| formula | case | method | remark | frequency of the highest harmonic H mode [1/cm] | Bader atomic charge of H [e] |
|---|---|---|---|---|---|
| hydrogen interstitial in low-density a-InGaZnO4 with a density of 5.53 g cm⁻³ | charge: -1, H–Zn bonds: 1.63 Å and 1.71 Å, nearest O to H: 2.60 Å | DFT-r2SCAN | a learned potential made the glass; this method's wavenumbers just missed their lab check | 1582 | -0.41 |